compound; case; method; result
CH3OH adsorbed on Ir(111) precovered with 1.9 acac per nm²; 1.61 nm² cell, acac: acetylacetonate; rev-vdW-DF2; "sum of net atomic Bader charges over the adsorbate 0.07 e; Δφ on adsorption -0.22 eV; largest harmonic frequency of the adsorbed species 3028 cm-1"
CH3CH(CH2)NH2 adsorbed on Al-terminated NiAl(100); -; rev-vdW-DF2; "sum of net atomic Bader charges over the adsorbate -0.84 e; ΔΦ (after minus before adsorption) at one adsorbate per 1.0 nm² -0.75 eV; largest harmonic frequency of the adsorbed species 3323 cm-1"